ZrO2 (space group P42/nmc) (+2% biaxial strain in the (100) plane, other dimensions held) was studied in DFT-PBEsol, where its ΔE vs. the undeformed cell equals 9.705 meV atom⁻¹ and its mean in-plane stress σ∥ (positive = tensile) equals 7.087 GPa.

Within DFT (r2SCAN), rock-salt CaO (space group Fm-3m) (-0.8% biaxial strain in the (111) plane) is found to have a ΔE vs. the undeformed cell of 1.408 meV atom⁻¹ and a mean in-plane stress σ∥ (positive = tensile) of -2.062 GPa.

GaIn4As4Sb (space group I-4m2) ((001)-plane biaxial strain: -0.75%) was studied in PET-OMAD-S (machine-learned potential), where its ΔE vs. the undeformed cell equals 0.657 meV atom⁻¹ and its mean in-plane stress σ∥ (positive = tensile) equals -0.490 GPa.

Within hybrid DFT (HSE06), In3Ga2P3Sb2 (space group R3m) (+3% uniaxial strain along [1-100]) is found to have a ΔE vs. the undeformed cell of 5.051 meV atom⁻¹ and a σ (uniaxial, tension positive) of 2.115 GPa.

Within SevenNet-0 (machine-learned potential), B20 RuSi (ε_biax = +2.25% in the (001) plane, all other strains zero) is found to have a ΔE vs. the undeformed cell of 16.05 meV atom⁻¹ and a mean in-plane stress σ∥ (positive = tensile) of 4.472 GPa.

beta-TeO3 (ε_biax = +1.6% in the (10-10) plane, all other strains zero) was studied in DFT (LDA), where its ΔE vs. the undeformed cell equals 5.232 meV atom⁻¹ and its mean in-plane stress σ∥ (positive = tensile) equals 5.020 GPa.

Pb2SSe (space group C2/m) ((001)-plane biaxial strain: -1%) was studied in DFT (r2SCAN), where its ΔE vs. the undeformed cell equals 1.849 meV atom⁻¹ and its mean in-plane stress σ∥ (positive = tensile) equals -1.068 GPa.

Within DFT (r2SCAN), CrB-type MoB (ε_biax = +1.6% in the (001) plane, all other strains zero) (remark: doubtful) is found to have a ΔE vs. the undeformed cell of 11.97 meV atom⁻¹.

Within DFT-PBEsol, rhombohedral BiBaO3 (+2.25% shear, axes [1-100] and [0001]) (remark: doubtful: the cells may differ in a second way, such as a distortion that only some of them made, so their differences needn't come from the stated change) is found to have a ΔE vs. the undeformed cell of -0.376 meV atom⁻¹ and a τ_shear of 0.703 GPa.

Ag2Ba2SeTeF2 (space group P4mm) ((100)-plane biaxial strain: +1.5%) was studied in DFT (r2SCAN), where its ΔE vs. the undeformed cell equals 2.936 meV atom⁻¹ and its mean in-plane stress σ∥ (positive = tensile) equals 1.293 GPa.

CdMgSTe (space group Pmm2) ((001)-plane biaxial strain: -4.5%) was studied in DFT (r2SCAN), where its ΔE vs. the undeformed cell equals 18.67 meV atom⁻¹ and its mean in-plane stress σ∥ (positive = tensile) equals -2.358 GPa.

Within DFT-PBEsol, chalcopyrite ZnSiP2 (ε_biax = +2% in the (100) plane, all other strains zero) is found to have a ΔE vs. the undeformed cell of 8.697 meV atom⁻¹ and a mean in-plane stress σ∥ (positive = tensile) of 3.894 GPa.

coesite (SiO2) ((010)-plane biaxial strain: -1%) was studied in vdW-DF3-opt1, where its ΔE vs. the undeformed cell equals 1.681 meV atom⁻¹ and its mean in-plane stress σ∥ (positive = tensile) equals -2.257 GPa.

TlCdRhCl6 (space group P312) (-1% biaxial strain in the (10-10) plane) was studied in SCAN+rVV10, where its ΔE vs. the undeformed cell equals 0.840 meV atom⁻¹ and its mean in-plane stress σ∥ (positive = tensile) equals -0.347 GPa.

Within rigid-ion Morse (force field), K2NiF4-type TiSr2O4 (+3.6% shear, axes [110] and [001]) is found to have a ΔE vs. the undeformed cell of 2.731 meV atom⁻¹ and a τ_shear of 1.768 GPa.

Within MACE-MPA-0 (machine-learned potential), Cd4K2RbCsAs4 (space group C2/m) (uniaxial strain ∥ [001]: +1.2%) is found to have a ΔE vs. the undeformed cell of 0.783 meV atom⁻¹ and a σ (uniaxial, tension positive) of 0.632 GPa.

Mg2SiO4 (space group P-3m1) (+2.4% [1-100] uniaxial strain, lateral dimensions fixed) was studied in rigid-ion Morse (force field), where its ΔE vs. the undeformed cell equals 2.708 meV atom⁻¹ and its σ (uniaxial, tension positive) equals 3.190 GPa.

BaSiF6 (space group R-3m) (uniaxial strain ∥ [0001]: +3%) was studied in DFT-PBEsol, where its ΔE vs. the undeformed cell equals 3.650 meV atom⁻¹ and its σ (uniaxial, tension positive) equals 2.813 GPa.

Sn5GeSi4C2 (space group Cm) ((001)-plane biaxial strain: +2%) was studied in PET-MAD-S 1.6 (machine-learned potential), where its ΔE vs. the undeformed cell equals 8.408 meV atom⁻¹ and its mean in-plane stress σ∥ (positive = tensile) equals 3.016 GPa.

Within DFT-PBEsol, InS (space group Pnnm) (ε_biax = -3.6% in the (100) plane, all other strains zero) (remark: doubtful: it relaxed to a cell whose proportions differ from the given one's by over 8%) is found to have a ΔE vs. the undeformed cell of 25.41 meV atom⁻¹ and a mean in-plane stress σ∥ (positive = tensile) of -5.388 GPa.

InKC2O6 (space group R-3) ((0001)-plane biaxial strain: -0.8%) was studied in DFT (r2SCAN), where its ΔE vs. the undeformed cell equals 0.598 meV atom⁻¹ and its mean in-plane stress σ∥ (positive = tensile) equals -0.918 GPa.

In3Ga5Se5S3 (space group P3m1) (+1.5% biaxial strain in the (0001) plane, other dimensions held) was studied in r2SCAN+D3(BJ), where its ΔE vs. the undeformed cell equals 4.131 meV atom⁻¹ and its mean in-plane stress σ∥ (positive = tensile) equals 1.696 GPa.

Ge2S3Se (space group Pm) (ε_biax = +2% in the (100) plane, all other strains zero) was studied in r2SCAN+rVV10, where its ΔE vs. the undeformed cell equals 9.927 meV atom⁻¹ and its mean in-plane stress σ∥ (positive = tensile) equals 3.671 GPa.

Within Stillinger-Weber (force field), ZnCdSeTe (space group Pmm2) (ε_biax = +3% in the (001) plane, all other strains zero) is found to have a ΔE vs. the undeformed cell of 17.98 meV atom⁻¹ and a mean in-plane stress σ∥ (positive = tensile) of 3.292 GPa.

Within OFR2, CuLaMgP2 (space group P3m1) ((11-20)-plane biaxial strain: -0.8%) is found to have a ΔE vs. the undeformed cell of 1.402 meV atom⁻¹ and a mean in-plane stress σ∥ (positive = tensile) of -1.328 GPa.

Ag2CaBaAs2 (space group P-3m1) ((11-20)-plane biaxial strain: -2%) was studied in LDA+SOC, where its ΔE vs. the undeformed cell equals 6.908 meV atom⁻¹ and its mean in-plane stress σ∥ (positive = tensile) equals -2.482 GPa.

alpha-PbO2-type GeO2 (+1.5% shear, axes [010] and [100]) was studied in r2SCAN+D3(BJ)-ATM, where its ΔE vs. the undeformed cell equals 1.152 meV atom⁻¹ and its τ_shear equals 2.708 GPa.

Within DFT (r2SCAN), Cd7MgSSe7 (space group P3m1) ((0001)-plane biaxial strain: -1.5%) is found to have a ΔE vs. the undeformed cell of 3.341 meV atom⁻¹ and a mean in-plane stress σ∥ (positive = tensile) of -1.286 GPa.

Within MEAM (force field), Ni5Co (space group P4/mmm) (uniaxial strain ∥ [110]: -1.6%) is found to have a ΔE vs. the undeformed cell of 1.421 meV atom⁻¹ and a σ (uniaxial, tension positive) of -2.573 GPa.

AlN (space group F-43m) (-3% uniaxial strain along [110]) was studied in DFT (r2SCAN), where its ΔE vs. the undeformed cell equals 10.69 meV atom⁻¹ and its σ (uniaxial, tension positive) equals -11.18 GPa.

GaIn3ScN5 (space group R3m) ((0001)-plane biaxial strain: -2.25%) was studied in DFT (r2SCAN), where its ΔE vs. the undeformed cell equals 13.98 meV atom⁻¹ and its mean in-plane stress σ∥ (positive = tensile) equals -7.048 GPa.

Within r2SCAN+D3(BJ), Hf2TaSe3Te3 (space group P3m1) (-4.5% biaxial strain in the (0001) plane) is found to have a ΔE vs. the undeformed cell of 45.09 meV atom⁻¹ and a mean in-plane stress σ∥ (positive = tensile) of -6.304 GPa.